Computed values

formula, system, method, remark, ⁶⁷Zn NMR quadrupolar coupling parameter C_Q [MHz], asymmetry parameter η of the electric field gradient tensor
a-InGaZnO4, "Zn atom (neighbours O at 1.90, 1.99, 1.99 and 2.00 Å; nearest metal Ga at 3.15 Å; 2.29 Å from the defect) at interstitial H (charge +1; as a hydroxyl; nearest metals Zn at 2.3 Å, Zn at 2.3 Å, Zn at 2.6 Å, Zn at 2.6 Å and In at 2.8 Å)", r2SCAN, such values missed their lab check; a learned potential made the glass, 27.5, 0.70